## YCd2SbO6 [R3], neutral Y vacancy, 40-atom cell, from the pure elements
r2SCAN results
defect formation energy: 14.3 eV

## cubic CaPd₇ [No. 225], Au-for-Pd substitution (next to 12 Pd), 1 out of 28
r2SCAN results
lattice constant a: 7.977 Å
mean distance from the doped site to its 12 nearest neighbours: 2.839 Å
change in volume per atom: 0.494 %

## monoclinic Sc₂Ga₂GeO₈ [No. 12], neutral Sc interstitial, periodic cell with 26 atoms
r2SCAN results
largest shift of a host atom: 1.754 Å

## trigonal SrAl₂H₂ [No. 164], (112̄0) slab, 11.3 Å thick
HSE06 results
work function: 3.9 eV